{"formula": "Tl3Mn2ScTe6 (thallium manganese scandium telluride)", "sg": "C2/m, #12", "xc": "r2SCAN+rVV10", "Bader volume averaged over Tl sites [Å3]": 29.5, "Bader volume averaged over Mn sites [Å3]": 13.7, "Bader volume averaged over Sc sites [Å3]": 11.9, "Bader volume averaged over Te sites [Å3]": 37.2}
{"formula": "La4As2PTe", "sg": "P2/m", "xc": "r2SCAN+rVV10", "Bader volume averaged over La sites [Å3]": 23.2, "Bader volume averaged over As sites [Å3]": 35.8, "Bader volume averaged over P sites [Å3]": 35.1, "Bader volume averaged over Te sites [Å3]": 40.2}